First-principles data

crystal & space group & theory & E$_{form}$ [eV per atom] \\
\hline
Hf$_{2}$K$_{2}$S$_{5}$ & C2/m, #12 & r2SCAN+rVV10 & -1.77 \\
LaSI & Pbca, #61 & HSE06+D3 & -2.20 \\
GeTe$_{2}$O$_{6}$ & P2$_{1}$/c, #14 & HSEsol & -1.29 \\
CdMg$_{4}$Se$_{5}$ & P3m1, #156 & DFT-r2SCAN & -1.33 \\